| Compound | Symmetry | System | Method | Theoretical band gap [eV] |
|---|---|---|---|---|
| Mo₃S₇TaTe | P3m1 | +6.75% shear, axes [112̄0] and [11̄00] | r2SCAN+D3(BJ) | 0.00 |